Calculated properties

[HSE06+D3(BJ)] HgCdSeTe [R3m, No. 160], at 1 GPa: theoretical direct gap Eg,dir = 0.347 eV
[DFT (LDA)] MoSeTe [P3m1], P3m1 order with 7% unlike pairs: E_f = -0.41 eV per atom
[DFT-PBE] Sn8AuPd [C222, No. 21]: near-Fermi-level density of states (DOS, window half-width ≈ 0.2 eV) = 0.382 states/eV per atom
[rev-vdW-DF2] Co2PCl [R3m, No. 160], at 4 GPa: cell volume per atom = 15.3 Å³/atom